crystal	system	theory	remark	result
a-Si$_3$N$_4$ with 4.3 NH$_2$/nm² and 4.3 NH/nm²	surface N atom (bonded to H and 2 Si, and to In of the adsorbate; 0.8 Å below the adsorbate-free surface's top heavy atom) beside reacted InMe3 (split into C2H6In (on N) and CH3 (on Si)), coverage 0.86 per nm²	PBEsol ΔSCF on r2SCAN+rVV10 geometries	its lab check passed, but had no case like this; one small patch, and a learned potential made the glass; the surface is metastable, as it has a lower form; other products may be lower	N 1s XPS peak position on a binding-energy scale zeroed at the adsorbate-free surface's vacuum level and calibrated with one measured line 402.29 eV; N 1s core-level shift with respect to the substrate line 1.13 eV
α-cristobalite SiO$_2$(101) surface with 4.9 single silanol groups per nm²	N atom (in C4H12N2Sn; bonded to 2 C and Sn; accepting an H bond from O) of the adsorbed product of the step O-Sn(NMe2)3* + H → O-Sn(NMe2)2* + HNMe2 (earlier: Sn(NMe2)4 binds at O-H and loses NMe2 as HNMe2), coverage 0.61 per nm²	HSE06 ΔSCF on r2SCAN+rVV10 geometries	its lab check passed, but had no case like this; the product may have lower forms	N 1s XPS peak position on a binding-energy scale zeroed at the adsorbate-free surface's vacuum level and calibrated with one measured line 403.79 eV